Calculated properties

Crystal	Space group	Case	Theory	Result
Sn3Mn2O8	C2/m	(1 0 0) surface plane, 10.0 Å film	PBEsol+DMFT	largest persistent d-electron local moment in the paramagnet 4.871 Bohr magnetons; largest equal-time local magnetic moment of any d shell 4.883 Bohr magnetons
CuAu8Ge2	C2/m	-	HISS	density of states N(E) averaged over approximately E_F ± 0.4 eV 0.238 states/eV per atom
Y8Ge3SbTe4	R-3m	-	TASK	density of states N(E) averaged over approximately E_F ± 0.4 eV 0.184 states/eV per atom
AlGa2P2Sb	Imm2	(1 0 0) surface plane, 8.0 Å film	PET-MAD-S 1.6 (machine-learned potential)	surface energy 0.70 J/m2